{"compound": "kyanite (Al2SiO5)", "space_group": "P-1, #2", "system": "Si interstitial (Si_i)", "method": "DFT-HSE06", "(4+/2+) transition level above the valence band [eV]": 3.82, "(4+/2+) transition level below the conduction band [eV]": 3.90, "(2+/0) transition level above the valence band [eV]": 5.04, "(2+/0) transition level below the conduction band [eV]": 2.67, "(0/2-) transition level above the valence band [eV]": 6.19, "(0/2-) transition level below the conduction band [eV]": 1.53}
{"compound": "2H-WSe2", "space_group": "P6_3/mmc, #194", "system": "pair made of a Ta dopant on a W site and a P dopant on a Se site (TaW–PSe)", "method": "DFT-HSE06", "(0/-) acceptor level above the valence band [eV]": 0.19, "(0/-) acceptor level below the conduction band [eV]": 1.26, "(-/2-) double acceptor level above the valence band [eV]": 0.64, "(-/2-) double acceptor level below the conduction band [eV]": 0.81}
{"compound": "Ba7ZrB6O18", "space_group": "R-3, #148", "system": "La dopant on a Ba site (LaBa), site 3a at 0 0 0", "method": "DFT-HSE06", "remark": "further charges may be stable", "(+/0) donor level above the valence band [eV]": 4.95, "(+/0) donor level below the conduction band [eV]": 0.79}
{"compound": "GeTa2O6", "space_group": "Cc", "system": "Ta vacancy, site 4a at 0.16 0.25 0.37", "method": "DFT-HSE06", "(3-/5-) transition level above the valence band [eV]": 2.34, "(3-/5-) transition level below the conduction band [eV]": 0.96}
{"compound": "α-quartz SiO2", "space_group": "P3221", "system": "Ga on Si's site next to interstitial H", "method": "DFT-r2SCAN", "(+/0) donor level above the valence band [eV]": -0.19, "(0/2-) transition level above the valence band [eV]": 5.59}
{"compound": "1T-PtS2", "system": "Mn dopant on a Pt site (MnPt)", "method": "r²SCAN+rVV10 with HSE06 band edges", "(0/-) acceptor level above the valence band [eV]": 0.90, "(0/-) acceptor level below the conduction band [eV]": 0.33}
{"compound": "Sr6ScAlB6O18", "space_group": "R-3, #148", "system": "B monovacancy (VB)", "method": "r²SCAN with HSE06 band edges", "(-/2-) double acceptor level above the valence band [eV]": 3.28, "(-/2-) double acceptor level below the conduction band [eV]": 3.61, "(2-/3-) triple acceptor level above the valence band [eV]": 3.28, "(2-/3-) triple acceptor level below the conduction band [eV]": 3.61}
{"compound": "ordered Ba0.75Sr0.25O", "space_group": "Cmmm, #65", "system": "O interstitial (O_i)", "method": "DFT-HSE06", "remark": "further charges may be stable", "(0/2-) transition level above the valence band [eV]": 2.13, "(0/2-) transition level below the conduction band [eV]": 1.26}
{"compound": "VScO4", "space_group": "Cmcm, #63", "system": "H in an interstitial position (H_i)", "method": "DFT-HSE06", "(+/0) donor level above the valence band [eV]": 3.08, "(+/0) donor level below the conduction band [eV]": 1.54}
{"compound": "Zn2Cu2Ca3As4", "space_group": "P-3m1, #164", "system": "Zn monovacancy (VZn)", "method": "DFT-HSE06", "(0/-) acceptor level above the valence band [eV]": 0.00, "(0/-) acceptor level below the conduction band [eV]": 0.67, "(-/2-) double acceptor level above the valence band [eV]": 0.04, "(-/2-) double acceptor level below the conduction band [eV]": 0.63}
{"compound": "RbH2PO3", "space_group": "P2_1/c, #14", "system": "Tb dopant on a Rb site (TbRb), site 4e at 0.05 0.02 0.23", "method": "DFT-HSE06", "remark": "further charges may be stable; 4f levels left out", "(2+/0) transition level above the valence band [eV]": 5.02, "(2+/0) transition level below the conduction band [eV]": 3.08}
{"compound": "orthorhombic Ta3N5", "system": "Sn dopant on a Ta site (SnTa), site 8f at 0 0.13 0.56", "method": "DD-RSH-CAM", "(3+/2+) triple donor level above the valence band [eV]": 0.51, "(3+/2+) triple donor level below the conduction band [eV]": 1.84, "(2+/-) transition level above the valence band [eV]": 0.64, "(2+/-) transition level below the conduction band [eV]": 1.71}
{"compound": "BiTeI", "space_group": "P2_1/m, #11", "system": "Te monovacancy (VTe)", "method": "DFT-HSE06", "remark": "further charges may be stable", "(2+/0) transition level above the valence band [eV]": 0.58, "(2+/0) transition level below the conduction band [eV]": 1.15, "(0/2-) transition level above the valence band [eV]": 1.25, "(0/2-) transition level below the conduction band [eV]": 0.47}
{"compound": "CdCu2SiTeSe3", "space_group": "Cm, #8", "system": "Cu monovacancy (VCu)", "method": "r²SCAN with HSE06 band edges", "(0/-) acceptor level above the valence band [eV]": 0.06, "(0/-) acceptor level below the conduction band [eV]": 1.32}
{"compound": "alpha-AgGaO2", "space_group": "R-3m", "system": "interstitial O", "method": "DFT-HSE06", "(+/0) donor level above the valence band [eV]": 0.40, "(+/0) donor level below the conduction band [eV]": 1.62, "(0/-) acceptor level above the valence band [eV]": 1.62, "(0/-) acceptor level below the conduction band [eV]": 0.40, "(-/2-) double acceptor level above the valence band [eV]": 1.83, "(-/2-) double acceptor level below the conduction band [eV]": 0.19}
{"compound": "cubic diamond (C)", "system": "pair made of H in an interstitial position and Al on a lattice site (H_i–Al_C)", "method": "DFT-HSE06", "(0/-) acceptor level above the valence band [eV]": 4.40, "(0/-) acceptor level below the conduction band [eV]": 0.90, "(-/2-) double acceptor level above the valence band [eV]": 4.89, "(-/2-) double acceptor level below the conduction band [eV]": 0.41}